First-principles data

GGA-PBE gives BaSb2O6 (space group #162) (+2.4% equibiaxial strain in (0001), other strain components zero) a mean nearest-neighbour (NN) spacing of 2.132 Å, a min. Ba–1NN distance of 2.791 Å and a longest Ba bond length in the first coordination shell of 2.791 Å.

GGA-PBEsol gives MoNiSi (space group #216) (constrained to the NbNiSi lattice) a mean nearest-neighbour (NN) spacing of 2.431 Å and an average nearest-neighbor distance at the 4-coordinate Mo site of 2.431 Å.

GGA-PBE gives AgCuAu2Sn2 (space group #71) (ε = +1.5% along [001], all other strain components zero) a mean nearest-neighbour (NN) spacing of 2.799 Å, a min. Sn–1NN distance of 2.812 Å and a longest Sn bond length in the first coordination shell of 3.134 Å.

GGA-PBE predicts that a sheet of PtTe2 (+1.5% uniaxial strain along a shortest lattice vector) has a mean nearest-neighbour (NN) spacing of 2.714 Å, a height difference Δz between the highest and lowest atoms of 2.774 Å, a min. Te–1NN distance of 2.714 Å, a longest Te bond length in the first coordination shell of 2.725 Å and an in-plane transverse strain of -0.415 %.

PBE+D3(BJ) predicts that ordered SnS1.5Se0.5 (space group #156) (+2.25% shear, axes [11-20] and [1-100]) has a mean nearest-neighbour (NN) spacing of 2.597 Å, a min. Se–1NN distance of 2.681 Å and a longest Se bond length in the first coordination shell of 2.702 Å.

r²SCAN predicts that Y2SnSiO7 (space group #8) (constrained to the Y2GeSiO7 lattice) has a mean nearest-neighbour (NN) spacing of 1.830 Å and an average nearest-neighbor distance at the 4-coordinate Sn site of 1.934 Å.

GGA-PBEsol gives La2ScAlO6 (space group #87) (ε = +2% along [100], all other strain components zero) a mean nearest-neighbour (NN) spacing of 2.038 Å, a min. O–1NN distance of 1.882 Å and a longest O bond length in the first coordination shell of 2.096 Å.

GGA-PBEsol predicts that In4Al2P5As (space group #25) (constrained to the Ga4Al2P5As lattice) has a mean nearest-neighbour (NN) spacing of 2.347 Å and an average nearest-neighbor distance at the 4-coordinate In site of 2.422 Å.